| Formula | Symmetry | System | Functional | Remark | Result |
|---|---|---|---|---|---|
| tetragonal MgCdSi2As4 | I-4 | - | DFT-PBEsol | - | longitudinal speed of sound in a polycrystal 4.909 km/s; transverse speed of sound in a polycrystal 2.611 km/s; elastic Debye temperature 302.9 K |
| B19 TiPt | Pmma | - | BEEF-vdW | - | lowest optical phonon at the zone centre (negative if imaginary) 65.11 cm⁻¹ |
| tetragonal HgSnSe2 | P4/mmm | - | SevenNet-l3i5 (machine-learned potential) | without LO-TO splitting | top optical phonon 125 cm-1 |
| rhombohedral Al4NP2As | R3m | on the lattice of Ga4NP2As | GFN1-xTB (tight binding) | without LO-TO splitting | top optical phonon 523 cm-1 |
| Zr2Zn2GaGe | P-6m2 | - | PET-OMAD-S (machine-learned potential) | - | lowest optical phonon at the zone centre (negative if imaginary) 76.07 cm⁻¹ |
| monoclinic PtZr2S3Te3 | Cm | - | vdW-DF3-opt1 | - | volume 24.4 Å³/atom |
| tetragonal CoPdSi | P4/nmm | - | DFT (r2SCAN) | - | lattice constant a 3.545 Å; lattice constant c 5.983 Å; density 8.546 g/cm³; mean distance to the nearest neighbour 2.296 Å; mean distance from Co to its 8 nearest neighbours 2.377 Å |
| monoclinic Rb2LiAgThO4 | Cm | - | MACE-MPA-0 (machine-learned potential) | without LO-TO splitting | top optical phonon 562 cm-1 |
| Ru2Rh4InGa5 | I4/mmm | - | PET-OMat-S (machine-learned potential) | - | shear modulus (Hill average) 71.24 GPa; Young's modulus (Hill average) 188.4 GPa; highest zone-centre vibration of the computed cell 234.4 cm⁻¹; energy of mixing from RuRh2Ga3 and RuRh2In3 in the P4/mmm structure 19.58 meV/atom; Poisson's ratio (Hill average) 0.322; longitudinal speed of sound in a polycrystal 5.134 km/s |
| MoAs2 | P-6m2 | - | DFT-PBEsol | - | energy of formation -0.20 eV/atom |
| rhombohedral ZnGeN2 | R-3m | - | hybrid DFT (HSE06) | - | mean electron mass 0.33 m_e |
| delafossite PdCoO2 | R-3m | -1.2% biaxial strain in the (0001) plane | vdW-DF2 | - | lowest optical phonon at the zone centre (negative if imaginary) 146.7 cm⁻¹ |